Computed values

With DFT-LDA, we obtain for hexagonal ordered Sn0.25Ge0.75 in P63mc, No. 186 (uniaxially strained by +3% along [0001]) an electronic density of states near the Fermi level (within about 0.2 eV) of 0.092 states/eV per atom, a strain energy E_s of 8.244 meV atom⁻¹ and a longitudinal stress in uniaxial tension (+) or compression (−) of 3.414 GPa.

Calculations on Hf2MoN3 in P-3m1 (+2.4% biaxial strain in the (0001) plane, other dimensions held) with GGA-PBE yield an electronic density of states near the Fermi level (within about 0.2 eV) of 0.508 states/eV per atom and a mean in-plane stress (negative in compression) of 12.24 GPa.

Calculations on monoclinic intermetallic Ag2Ni3Sn2 in C2/m, No. 12 with rSCAN yield an electronic density of states near the Fermi level (within about 0.2 eV) of 0.568 states/eV per atom.

Calculations on hexagonal cobalt niobium selenide (CoNbSe4) in P-6m2, No. 187 with GGA-PBE yield an electronic density of states near the Fermi level (within about 0.2 eV) of 0.782 states/eV per atom.

With GGA-PBE, we obtain for TiMoCoAl in Pmmm (-1.5% biaxial strain in the (010) plane) an electronic density of states near the Fermi level (within about 0.2 eV) of 1.087 states/eV per atom, a mean magnitude of the group velocity on the Fermi surface of 2.955 10⁵ m/s, a strain energy E_s of 6.204 meV atom⁻¹ and a mean in-plane stress (negative in compression) of -4.568 GPa.

Calculations on Ti3SnO4 in Imm2 with vdW-DF-cx yield an electronic density of states near the Fermi level (within about 0.2 eV) of 0.457 states/eV per atom.

With GGA-PBEsol, we obtain for orthorhombic cadmium tin mercury selenide (CdSnHg2Se4) in Pmmm, No. 47 an electronic density of states near the Fermi level (within about 0.2 eV) of 0.220 states/eV per atom.

With optB88-vdW, we obtain for monoclinic tin platinum selenide (SnPtSe4) in C2/m, No. 12 an electronic density of states near the Fermi level (within about 0.2 eV) of 0.058 states/eV per atom.

Calculations on rhombohedral palladium hafnium oxide (PdHfO3) in R-3, No. 148 (uniaxially strained by +1% along [0001]) with r²SCAN yield an electronic density of states near the Fermi level (within about 0.2 eV) of 1.050 states/eV per atom, a strain energy E_s of 0.469 meV atom⁻¹ and a longitudinal stress in uniaxial tension (+) or compression (−) of 1.259 GPa.

Calculations on TaNbS2F4 in P4/mmm (-2% uniaxial strain along [100]) with GGA-PBEsol yield an electronic density of states near the Fermi level (within about 0.2 eV) of 0.416 states/eV per atom, a strain energy E_s of 7.260 meV atom⁻¹ and a longitudinal stress in uniaxial tension (+) or compression (−) of -5.971 GPa.

Calculations on tetragonal rutile VO2 (at the lattice parameters of GeO2) with GGA-PBE yield an electronic density of states near the Fermi level (within about 0.2 eV) of 0.570 states/eV per atom, a spin polarization near E_F of 99.56 % and a largest local spin magnetic moment μ_spin of 1.052 μB.

Calculations on orthorhombic manganese cobalt telluride (MnCoTe2) in Pmma, No. 51 (ε_biax = -1% in the (001) plane) with AM05 yield an electronic density of states near the Fermi level (within about 0.2 eV) of 0.880 states/eV per atom, a spin polarization near E_F of 0.01 % and a largest local spin magnetic moment μ_spin of 2.667 μB.

With r²SCAN+rVV10, we obtain for rhombohedral indium telluride (In3Te4) in R-3m, No. 166 an electronic density of states near the Fermi level (within about 0.2 eV) of 0.204 states/eV per atom.

With GGA-PBE, we obtain for MnPtNi2 in Pmm2 (-1.6% biaxial strain in the (010) plane) an electronic density of states near the Fermi level (within about 0.2 eV) of 0.880 states/eV per atom, a spin polarization near E_F of 2.21 %, a largest local spin magnetic moment μ_spin of 3.375 μB, a strain energy E_s of 5.239 meV atom⁻¹ and a mean in-plane stress (negative in compression) of -4.394 GPa.

Calculations on monoclinic ZrPtGeSi in Pm, No. 6 with PW91 yield an electronic density of states near the Fermi level (within about 0.2 eV) of 0.507 states/eV per atom.

With revTPSS, we obtain for tetragonal silver hafnium oxide (Ag2Hf2O5) in P4/mmm, No. 123 (remark: doubtful) an electronic density of states near the Fermi level (within about 0.2 eV) of 0.059 states/eV per atom.

Calculations on trigonal intermetallic Co3Ni4Cu3 in P3m1, No. 156 with vdW-DF yield an electronic density of states near the Fermi level (within about 0.2 eV) of 0.918 states/eV per atom, a spin polarization near E_F of -58.49 % and a largest local spin magnetic moment μ_spin of 1.637 μB.

Calculations on rhombohedral niobium zirconium titanium nitride (Nb2Zr2TiN5) in R-3m, No. 166 (at the lattice parameters of Hf2Zr2TiN5) with WC (remark: doubtful: the k-mesh, or the interpolation on it, may be too coarse) yield an electronic density of states near the Fermi level (within about 0.2 eV) of 0.384 states/eV per atom.

With PBE+rVV10L, we obtain for orthorhombic intermetallic AuCuSn2 in Pmma, No. 51 (uniaxially strained by -1.5% along [010]) an electronic density of states near the Fermi level (within about 0.2 eV) of 0.363 states/eV per atom.

Calculations on trigonal intermetallic RuIr2 in P-3m1, No. 164 with DFT-LDA yield an electronic density of states near the Fermi level (within about 0.2 eV) of 0.915 states/eV per atom and a mean magnitude of the group velocity on the Fermi surface of 6.355 10⁵ m/s.

Calculations on orthorhombic Ti3NbSi2Ge2 in Pmmm, No. 47 (4 GPa) with r²SCAN+rVV10 yield an electronic density of states near the Fermi level (within about 0.2 eV) of 0.527 states/eV per atom.

With GGA-PBE, we obtain for monoclinic platinum palladium silicide (PtPdSi2) in P21/m, No. 11 ((001) biaxial strain, ε_∥ = -3%, ε_⊥ = 0) an electronic density of states near the Fermi level (within about 0.2 eV) of 0.230 states/eV per atom.

Calculations on orthorhombic vanadium molybdenum silicide (VMo2Si6) in Fmmm, No. 69 with RPBE yield an electronic density of states near the Fermi level (within about 0.2 eV) of 0.354 states/eV per atom.

With RPBE, we obtain for an isolated sheet of SbPbPCl (remark: doubtful) an electronic density of states near the Fermi level (within about 0.2 eV) of 0.304 states/eV per atom.

With r²SCAN, we obtain for trigonal gold chromium selenide (AuCrSe2) in P-3m1, No. 164 an electronic density of states near the Fermi level (within about 0.2 eV) of 0.214 states/eV per atom, a mean magnitude of the group velocity on the Fermi surface of 4.106 10⁵ m/s, a spin polarization near E_F of 39.54 % and a largest local spin magnetic moment μ_spin of 3.313 μB.

With GGA-PBEsol, we obtain for hexagonal vanadium nitride (VN) in P63/mmc, No. 194 (ε_biax = +1% in the (0001) plane) an electronic density of states near the Fermi level (within about 0.2 eV) of 0.417 states/eV per atom, a mean magnitude of the group velocity on the Fermi surface of 2.886 10⁵ m/s, a strain energy E_s of 3.837 meV atom⁻¹ and a mean in-plane stress (negative in compression) of 7.231 GPa.

Calculations on hexagonal Pt4GeHf in P-6m2, No. 187 with GGA-PBEsol yield an electronic density of states near the Fermi level (within about 0.2 eV) of 0.505 states/eV per atom.

Calculations on rhombohedral intermetallic Lu4IrAuAg2 in R-3m, No. 166 (uniaxial [0001] strain of -3.6%, laterally clamped) with GGA-PBEsol yield an electronic density of states near the Fermi level (within about 0.2 eV) of 0.544 states/eV per atom, a strain energy E_s of 16.45 meV atom⁻¹ and a longitudinal stress in uniaxial tension (+) or compression (−) of -7.636 GPa.

Calculations on Ti3MoSi3Ge in Pmm2 (+1.6% biaxial strain in the (100) plane) with WC yield an electronic density of states near the Fermi level (within about 0.2 eV) of 0.615 states/eV per atom.

With GGA-PBEsol, we obtain for CuAu-I-type PdMn (remark: not the ground state) an electronic density of states near the Fermi level (within about 0.2 eV) of 0.460 states/eV per atom, a mean magnitude of the group velocity on the Fermi surface of 6.068 10⁵ m/s, a spin polarization near E_F of -37.42 % and a largest local spin magnetic moment μ_spin of 3.862 μB. Experiment gives PdMn (CuAuI type, P4/mmm) an ordered moment of 4.4 μB (for Mn, 298 K, neutron diffraction).

With rev-vdW-DF2, we obtain for orthorhombic copper gallium oxide (CuGaO2) in Cmc21, No. 36 (uniaxial [001] strain of +1.6%, laterally clamped) (remark: doubtful) an electronic density of states near the Fermi level (within about 0.2 eV) of 0.173 states/eV per atom.

With GGA-PBE, we obtain for orthorhombic TaZr3C2Ge2 in Cmm2, No. 35 an electronic density of states near the Fermi level (within about 0.2 eV) of 0.524 states/eV per atom.